Nb2Mn3Ge (space group P63/mmc) by DFT (r2SCAN) -> density of states within about 0.4 eV of the Fermi level 0.840 states/eV per atom, spin polarisation near the Fermi level 4.26 %, shear modulus (Hill average) 101.9 GPa, Young's modulus (Hill average) 243.3 GPa, elastic constant C11 285.7 GPa, elastic constant C12 29.95 GPa